Calculated properties

- hexagonal Sb2Te in P-3m1: vdW-DF-cx V/N 31.1 A^3/atom